DFT results

r2SCAN meta-GGA run on Zr2Fe3NaO9 (P-3c1, trigonal) finished: crystallographic density D_x = 4.98 g/cm3, energy relative to the most stable decomposition products = 26 meV atom⁻¹, cohesive energy (E_coh) = 5.98 eV per atom
r2SCAN meta-GGA run on CuSrO (P4/nmm, tetragonal) finished: ΔE_f = -1.82 eV per atom
r2SCAN meta-GGA run on Ir4Ge3 (Pnma, orthorhombic) finished: net spin moment = 0.00 μB per atom
r²SCAN+rVV10 run on Ga2SiS5 (C2221, orthorhombic) finished: cell volume per atom = 21.1 Å3/atom